First-principles data

Al2SeS (P63mc), sheet, 1 layer by PBE+D3(BJ) (remark: doubtful) -> orientationally averaged effective hole mass (harmonic average) 3.000 m_e
TaCo2Al (P4/mmm), (110) surface, 5.9 Å film by DFT-PBE (remark: doubtful: it includes the strain energy of another functional's geometry) -> surface energy 2.40 J/m2
ordered HfS0.5SeTe0.5 (P3m1), neutral vacancy on the Te sublattice, 24-atom supercell, +1.2% in-plane biaxial strain, (0001)-oriented in the ordered crystal's frame, pure-element reservoirs by LAK (remark: doubtful: it includes the strain energy of another functional's geometry) -> formation enthalpy 2.52 eV
ordered Mg0.25Zn0.75Cl2 (P1) by SevenNet-l3i5 (machine-learned potential) -> S-wave velocity of the polycrystalline material 1.300 km s⁻¹, Debye characteristic temperature from elastic data 136.2 K
CoNiSi4 (R-3m), neutral Ni-on-Si antisite (4-fold site), 24-atom cell by DFT (LDA) -> mean density of states in a window of roughly ±0.4 eV centred on EF 0.365 states/eV per atom
CuAl2 (Immm) by DFT (LDA) -> mean density of states in a window of roughly ±0.2 eV centred on EF 0.350 states/eV per atom
K2ReICl5 (I4mm) by DFT-PBE (remark: doubtful) -> orientationally averaged effective hole mass (harmonic average) 1.810 m_e, maximum spin magnetic moment on a single atom 2.198 μB
ordered Hg0.5Zn0.5S0.5Se0.5 (Pmm2) by revPBE -> computed widest DOS gap near the Fermi level EF 0.281 eV, computed HOMO-LUMO energy gap ΔEHL 0.281 eV